Simulation summary

With PBEsol, we obtain for ordered PtSi0.25Ge0.75 (space group Pm) (biaxially strained by +1% in the (100) plane) a DOS near EF (about ±0.2 eV) of 0.258 states/eV per atom, an energy relative to the unstrained structure of 2.168 meV per atom and an average of the two in-plane principal stresses (tension taken as positive) of 2.119 GPa.
Calculations on CuSnO2 (space group P4/nmm) with r2SCAN+D3(BJ) yield a DOS near EF (about ±0.2 eV) of 0.363 states/eV per atom.
Calculations on dhcp Pd with PBE yield a DOS near EF (about ±0.2 eV) of 2.154 states/eV per atom and a Fermi velocity averaged over the Fermi surface of 2.373 10⁵ m/s.
With WC, we obtain for hexagonal WC (space group P-6m2) (strained +1.2% in shear between [1-100] and [11-20]) a DOS near EF (about ±0.2 eV) of 0.147 states/eV per atom, an energy relative to the unstrained structure of 1.061 meV per atom and a shear stress of 2.814 GPa.